With r²SCAN+rVV10, we obtain for KCuS [Cmcm] a formation energy of -0.82 eV per atom.